Q: What does r²SCAN+rVV10 give for MgZn4Te5 (I-4)?
A: The volume is 29.1 Å³ per atom.